{"compound": "Sb3AsTe3", "space_group": "R-3m", "system": "(0001) surface", "method": "r²SCAN+D4", "γ_surf [J m-2]": 0.14}
{"compound": "ZrNi2ZnAl4", "space_group": "I4/mmm", "method": "r²SCAN", "V/N [A^3/atom]": 14.4}
{"compound": "InAs₂Te", "space_group": "P4/mmm", "system": "(100) face", "method": "r²SCAN+rVV10", "remark": "perhaps lowered by a distortion", "γ_surf [J m-2]": 0.19}
{"compound": "Sc₁₆InGe₁₅O₅₆", "space_group": "R3̄m", "method": "r²SCAN", "V/N [A^3/atom]": 10.2}
{"compound": "BaSr₂O₃", "space_group": "P3̄m1", "system": "F in an interstitial position", "method": "the study of a defect (r²SCAN, against HSE06's band edges)", "defect formation energy at mid-gap under the most favorable growth conditions [eV]": 1.61, "interstitial formation energy at mid-gap (elemental reference) [eV]": -2.46}
{"compound": "Hf₆ON₂", "space_group": "P3̄1m", "method": "r²SCAN", "magnetic moment per atom [μB per atom]": 0.00}
{"compound": "Cs₇MnPd₄I₂₄", "space_group": "Cm", "method": "HSEsol", "calculated energy gap [eV]": 0.00}
{"compound": "RbBaPO₄", "space_group": "Pnma", "method": "DD-r²SCANH with spin-orbit coupling", "calculated energy gap [eV]": 9.18}
{"compound": "SrLaGaO₄", "space_group": "P2₁2₁2₁", "method": "DD-RSH-CAM with spin-orbit coupling", "calculated DD-RSH-CAM minimum direct gap minus fundamental gap [eV]": 0.00}
{"compound": "Ta3Al2N", "space_group": "P4132", "system": "(100) surface", "method": "r²SCAN", "γ_surf [J m-2]": 2.60}
{"compound": "Mg₅Ta₃N₈", "space_group": "R3̄m", "method": "GGA-PBEsol", "bulk elastic modulus [GPa]": 207}
{"compound": "LaBiS3", "space_group": "Pnma", "system": "(100) surface", "method": "r²SCAN+rVV10", "γ_surf [J m-2]": 0.46}
{"compound": "ErCuW2O8", "space_group": "P-1", "method": "r²SCAN", "V/N [A^3/atom]": 12.7}
{"compound": "Pd7B3", "space_group": "P63mc", "system": "(10-12) surface", "method": "RPBE", "γ_surf [J m-2]": 1.23}
{"compound": "La₂GaN₃", "space_group": "C2/c", "system": "(010) face", "method": "band alignment in G0W0 (on r²SCAN's bands)", "remark": "about 1.5 eV more on a face of like energy", "quasiparticle ionisation energy (IE) from G_0W_0 [eV]": 3.04, "G0W0 electron affinity [eV]": 0.37, "G0W0 driving force for oxygen evolution at pH 7 [eV]": -2.21, "lower of the G0W0 driving forces for HER and OER on the most stable facet at pH 7 [eV]": -2.21}
{"compound": "BiInO₄", "space_group": "Cmmm", "method": "HSEsol", "calculated smallest direct gap [eV]": 1.06, "ρ_calc [g/cc]": 8.32, "energy relative to competing phases [meV per atom]": 36}